First-principles data

| crystal | space group | method | calculated band gap Eg [eV] |
|---|---|---|---|
| Cs₄Na₂PAs | P-6m2, No. 187 | r2SCAN+SOC | 0.68 |
| LaScCS | R3m, No. 160 | HSE12s | 0.84 |